Calculated properties

formula & system & theory & remark & result \\
\hline
elementary step Mo(CH2CHCHCH2)2* + * → Mo(CH2CHCHCH2)(CH2CHCHCH)* + H* on Mo(110) & - & RPBE//rev-vdW-DF2 & - & activation barrier relative to the adsorbed reactant 0.62 eV \\
elementary step H2O* → OH* + H* on C2H5-covered Ru(0001) with 5.9 preadsorbed C2H5 per nm² & lateral cell area: 1.02 nm² & r2SCAN+rVV10//rev-vdW-DF2 & the same calculation in rev-vdW-DF2 missed its lab check on clean surfaces' barriers & activation barrier relative to the adsorbed reactant 0.59 eV; reverse reaction barrier with respect to separately adsorbed products 1.17 eV; apparent activation barrier, referenced to the gas-phase reactant 0.35 eV \\
reaction AlH3(N(CH3)3)* → AlH2(N(CH3)3)* + H* on Ir(111) precovered with 1.9 hfac per nm² & 1.61 nm² cell, hfac: hexafluoroacetylacetonate & RPBE//rev-vdW-DF2 & it may split as it lands & activation barrier relative to the adsorbed reactant 0.15 eV \\
breakdown of RhCl(PF₃)₂* into RhCl(PF₃)* and PF₃* on an Rh(211) surface carrying a preadsorbed B layer of 11.2 atoms per nm² & slab cell with a surface area of 1.78 nm² & optB88-vdW//rev-vdW-DF2 & the same calculation in rev-vdW-DF2 missed its lab check on clean surfaces' barriers; the surface itself rearranges; a bond is so stretched that an adsorbate may be little more than its pieces; it may split as it lands & activation barrier relative to the adsorbed reactant 0.09 eV \\